{"formula": "AuPd", "sg": "R-3m", "xc": "PBEsol", "D(E) averaged from about 0.2 eV below to about 0.2 eV above EF [states/eV per atom]": 0.648, "average electron speed at the Fermi level [10⁵ m/s]": 5.171}